At the r²SCAN level, an O atom (bonded to 1 In, 1 Ga and 1 Zn; 2.80 Å from the defect) at interstitial H (charge -1; as H on metal; nearest metals Ga at 1.6 Å, In at 2.9 Å, Zn at 2.9 Å, In at 3.1 Å and Zn at 3.1 Å) in low-density a-InGaZnO₄ (ρ = 4.75 g/cm³) (remark: such values missed their lab check; a learned potential made the glass; the structure isn't a minimum in HSE06; usually not the lowest form at this charge; includes a lasting rearrangement of the glass) shows a quadrupole coupling C_Q of ¹⁷O of 5.30 MHz and a field-gradient asymmetry η of 0.80.